DFT results

ordered Sn0.375Si0.625 [Pm, monoclinic]
functional: HISS
calculated largest energy gap near the Fermi level: 1.008 eV
calculated energy of the lowest unoccupied state relative to the highest occupied state: 1.008 eV